* 3R-MoS2: non-SCC DFTB+LJ (tight binding) me* 0.86 m₀ [experimental value: MoS2 (P63/mmc): electron mass = 0.85 m_e (approximate, electron-doped surface layer, density of order 1e13 cm-2, ARPES)]
* SrAsH (R3m), +0.75% biaxial strain in the (0001) plane: r²SCAN+rVV10 me* 0.37 m₀
* Cs3Au2I (P4/mmm): vdW-DF2 me* 0.40 m₀
* ordered In0.5Al0.5S (I-42d): DFT (r2SCAN) me* 0.41 m₀
* CdPbF6 (R-3): r²SCAN+D3(BJ) me* 0.39 m₀
* CsAsCl6 (F-43m): DFT (PBEsol) me* 0.72 m₀
* SiTe (Cmc21), +0.75% uniaxial strain along [001]: TASK (remark: doubtful) me* 0.54 m₀
* FeN3O3Br (P63mc), at 1 GPa: vdW-DF-C09 (remark: doubtful) me* 5.86 m₀